- HgInPSe (space group R3m): r²SCAN+rVV10 mean Bader charge (Hg) 0.35 e, mean Bader charge (In) 1.02 e, mean Bader charge (P) -0.76 e, mean Bader charge (Se) -0.61 e
- Mn4Sb3Te (space group P-6m2): DFT (r2SCAN) net magnetic moment 0.00 μB per atom
- Li2SrPbO4 (space group I-42m): DFT (r2SCAN) mean Bader basin volume (Li) 3.3 Å³, mean Bader basin volume (Sr) 16.6 Å³, mean Bader basin volume (Pb) 16.5 Å³, mean Bader basin volume (O) 16.4 Å³
- orthorhombic vanadium(III) orthophosphate (space group Cmcm): r²SCAN+U shear modulus 69.0 GPa, Young's modulus 173 GPa, Poisson ratio 0.26, density 3.75 g/cm³, hydrostatic bulk modulus 109 GPa, universal anisotropy index 0.63
- Ca2MgAg (space group Amm2): DFT (r2SCAN) electrons per atom (filled shells, Ag 4d) 9.9, band centre from the Fermi level (filled shells, Ag 4d) -5.02 eV
- Cs3Pb2NpSe6 (space group C2/m): r²SCAN+rVV10 nearest neighbours (Np–Se) 2.81 Å, nearest neighbours (Pb–Se) 3.04 Å, nearest neighbours (Cs–Se) 3.53 Å
- SrCu2O2 (space group I41/amd): DFT (r2SCAN) mean Bader basin volume (Sr) 16.8 Å³, mean Bader basin volume (Cu) 14.8 Å³, mean Bader basin volume (O) 13.3 Å³
- RbURuO6 (space group Imma): r²SCAN shifted to the HSE06 gap calculated onset above band gap 0.39 eV, onset of direct absorption at 10 per μm 2.50 eV, direct absorption at 589 nm 0.00 per μm, efficiency of an ideal solar cell 0.5 μm thick by direct absorption 14.8 %
- LaSc3Zn4 (space group P4/mmm): DFT (r2SCAN) bulk modulus 69 GPa
- CsTlInH (space group Imm2): r²SCAN+rVV10 nearest neighbours (In–H) 1.89 Å, nearest neighbours (Cs–H) 2.97 Å, nearest neighbours (Tl–In) 3.16 Å
- MoCoP (space group P21/m): DFT (r2SCAN) electrons per atom (filled shells, Mo 4d) 5.5, band centre from the Fermi level (filled shells, Mo 4d) -3.13 eV, electrons per atom (filled shells, Co 3d) 7.9, band centre from the Fermi level (filled shells, Co 3d) -2.38 eV, electrons per atom (filled shells, P 3p) 3.5, band centre from the Fermi level (filled shells, P 3p) -5.81 eV
- Cs2Rb3PuO6 (space group C2/m): DFT (r2SCAN) magnetisation 0.044 T
- MgPdAg (space group P63/mmc): DFT (r2SCAN) absorption of a small sphere in water (400 to 700 nm) 32 μm²/μm³, absorption of a small sphere in water (700 to 1350 nm) 1.2 μm²/μm³
- Li4Ca3Mn2N6 (space group C2/m): DFT (r2SCAN) field gradient Vzz (Li) 0.163 ×10²¹ V/m², field gradient's asymmetry (Li) 0.81, quadrupole coupling size (Li) 0.158 MHz, highest NQR line (Li) 0.087 MHz, field gradient Vzz (Mn) 5.81 ×10²¹ V/m², field gradient's asymmetry (Mn) 0.59
- LuBr2Cl (space group C2/m): hybrid DFT (HSE06) calculated least direct gap 5.27 eV, calculated band gap with spin-orbit coupling 5.17 eV
- Pr2Re3B6 (space group C2/c): DFT (r2SCAN) elastic constant (C11) 435 GPa, elastic constant (C12) 144 GPa, elastic constant (C13) 121 GPa, elastic constant (C22) 386 GPa, elastic constant (C23) 138 GPa, elastic constant (C33) 381 GPa